| Compound | Space group | Functional | Result |
|---|---|---|---|
| GaB2P2Sb | P3m1, #156 | PET-OMat-S (machine-learned potential) | elastic stiffness constant C44 65.17 GPa; Poisson's ratio (Voigt–Reuss–Hill average) 0.216; Vickers hardness (empirical model) 10.48 GPa; v_L (polycrystal) 6.518 km/s; transverse wave speed c_T in a polycrystalline solid 3.921 km/s; Θ_D (elastic) 503.5 K |
| Mg2BeCd3Te6 | P3m1 | PET-OMat-S (machine-learned potential) | elastic stiffness constant C44 12.18 GPa; Poisson's ratio (Voigt–Reuss–Hill average) 0.338; v_L (polycrystal) 3.366 km/s; transverse wave speed c_T in a polycrystalline solid 1.667 km/s; Θ_D (elastic) 172.8 K |